DFT results

Crystal	Symmetry	Functional	Site moments (Eu) [μB]	Site moments (S) [μB]
europium(II,III) sulfide	I-43d	DFT-r2SCAN	6.47	-0.19